GGA-PBEsol predicts that GeSiO4 in P-421m, tetragonal (+1.6% equibiaxial strain in (100)) has an εs of 12.9.